DFT results

Na7O6P (Pna2_1, orthorhombic), element: Na, temperature: 600, vacancies: 2 | PET-MAD corrected by r2SCAN, by classical dynamics | activation energy of Na's diffusion with 2% of its sites empty, in dynamics under a potential corrected by DFT: 0.30 eV